At the r²SCAN+rVV10 level, a 3-atom Ru cluster on W(110) (lowest flat-lying form) shows a shortest Ru-Ru distance within the cluster of 2.88 Å, a shortest distance to a surface W atom of 2.39 Å, a net Bader charge on the cluster of -1.71 e, a net Hirshfeld spin moment on the cluster of 0.0 μB and an adhesion energy against the free cluster frozen in this shape (positive if bound) of 17.06 eV.
At the r²SCAN+rVV10 level, an adsorbed ruthenium cluster of 4 atoms on the clean W-terminated WC(0001) surface (minimum-energy piled-up or vertical arrangement) shows a shortest Ru-Ru distance within the cluster of 2.53 Å, a shortest distance to a surface W atom of 2.51 Å, a net Bader charge on the cluster of -1.17 e, a net Hirshfeld spin moment on the cluster of 3.0 μB and an adhesion energy against the free cluster frozen in this shape (positive if bound) of 12.57 eV.
At the r²SCAN+rVV10 level, Ru_3 cluster on 1L-MoSe₂ (minimum-energy piled-up or vertical arrangement) shows a shortest Ru-Ru distance within the cluster of 2.38 Å, a shortest distance to a surface Se atom of 2.28 Å, a net Bader charge on the cluster of 0.33 e, a net Hirshfeld spin moment on the cluster of 3.4 μB and an adhesion energy against the free cluster frozen in this shape (positive if bound) of 3.46 eV.
According to r²SCAN+rVV10, Ru_2 on fully CH₃-terminated Si(111) (one CH₃ on each top Si atom) (minimum-energy piled-up or vertical arrangement) (remark: may include a change of the surface itself) has a shortest Ru-Ru distance within the cluster of 2.24 Å, a shortest distance to a surface H atom of 2.25 Å, a net Bader charge on the cluster of 0.01 e, a net Hirshfeld spin moment on the cluster of 5.9 μB and an adhesion energy against the free cluster frozen in this shape (positive if bound) of 0.54 eV.
At the r²SCAN+rVV10 level, ruthenium cluster containing 2 atoms on alpha-cristobalite SiO₂(101), single silanol density 4.9 per nm² (minimum-energy piled-up or vertical arrangement) shows a shortest Ru-Ru distance within the cluster of 2.14 Å, a shortest distance to a surface O atom of 2.26 Å, a net Bader charge on the cluster of 0.10 e, a net Hirshfeld spin moment on the cluster of 3.9 μB and an adhesion energy against the free cluster frozen in this shape (positive if bound) of 1.30 eV.
At the r²SCAN+rVV10 level, a 6-atom Ru cluster on the bare α-MoO₃(010) surface (most stable isomer lying flat on the surface) shows a shortest Ru-Ru distance within the cluster of 2.41 Å, a shortest distance to a surface O atom of 1.92 Å, a net Bader charge on the cluster of 3.45 e, a net Hirshfeld spin moment on the cluster of 3.7 μB and an adhesion energy against the free cluster frozen in this shape (positive if bound) of 11.15 eV.
At the r²SCAN+rVV10 level, an adsorbed ruthenium cluster of 2 atoms on clean MgO(100) (most stable isomer lying flat on the surface) shows a shortest Ru-Ru distance within the cluster of 2.26 Å, a shortest distance to a surface O atom of 2.13 Å, a net Bader charge on the cluster of -0.31 e, a net Hirshfeld spin moment on the cluster of 5.6 μB and an adhesion energy against the free cluster frozen in this shape (positive if bound) of 2.43 eV.
According to r²SCAN+rVV10, a 5-atom Ru cluster on bare NiAl(110) (lowest heaped or upright form) (remark: its magnetic state differs between methods) has a shortest Ru-Ru distance within the cluster of 2.49 Å, a shortest distance to a surface Ni atom of 2.40 Å, a net Bader charge on the cluster of -2.14 e, a net Hirshfeld spin moment on the cluster of 6.4 μB and an adhesion energy against the free cluster frozen in this shape (positive if bound) of 11.21 eV.
According to r²SCAN+rVV10, an adsorbed ruthenium cluster of 2 atoms on clean TiN(100) (most stable isomer lying flat on the surface) has a shortest Ru-Ru distance within the cluster of 2.50 Å, a shortest distance to a surface N atom of 1.92 Å, a net Bader charge on the cluster of -0.76 e, a net Hirshfeld spin moment on the cluster of 2.0 μB and an adhesion energy against the free cluster frozen in this shape (positive if bound) of 5.96 eV.
According to r²SCAN+rVV10, a 5-atom Ru cluster on the β-Si₃N₄(101̄0) surface terminated by 4.5 NH₂ and 4.5 NH per nm² (minimum-energy piled-up or vertical arrangement) (remark: may include a change of the surface itself; an atom lies within the surface) has a shortest Ru-Ru distance within the cluster of 2.28 Å, a shortest distance to a surface N atom of 2.19 Å, a net Bader charge on the cluster of -0.16 e, a net Hirshfeld spin moment on the cluster of 0.0 μB and an adhesion energy against the free cluster frozen in this shape (positive if bound) of 4.64 eV.
At the GGA-PBEsol level, an adsorbed ruthenium cluster of 5 atoms on clean RuO₂(110) (most stable isomer lying flat on the surface) (remark: the slab's magnetism may be an artefact) shows a shortest Ru-Ru distance within the cluster of 2.33 Å, a shortest distance to a surface O atom of 1.95 Å, a net Bader charge on the cluster of 2.31 e, a net Hirshfeld spin moment on the cluster of 0.8 μB and an adhesion energy against the free cluster frozen in this shape (positive if bound) of 13.49 eV.
According to GGA-PBEsol, Ru_4 cluster on the clean Ta-terminated θ-TaN(0001) surface (most stable isomer lying flat on the surface) has a shortest Ru-Ru distance within the cluster of 2.77 Å, a shortest distance to a surface Ta atom of 2.46 Å, a net Bader charge on the cluster of -2.75 e, a net Hirshfeld spin moment on the cluster of 0.0 μB and an adhesion energy against the free cluster frozen in this shape (positive if bound) of 22.89 eV.